Formula & System & Functional & Ni-C distance (breaking bond) [Å] & Ni-C Mayer bond order (breaking bond) & H-O distance (breaking bond) [Å] & H-O Mayer bond order (breaking bond) & Ni-O distance (forming bond) [Å] & Ni-O Mayer bond order (forming bond) \\
\hline
transition state of the gas-phase protolysis Ni(CH2CHCH2)2 + CH3C(O)OH → Ni(CH2CHCH2)(CH3C(O)O) + CH3CHCH2 & reaction path with spin multiplicity 1 & ωB97X-D3(BJ) & 1.95 & 1.57 & 1.36 & 0.34 & 2.09 & 0.38 \\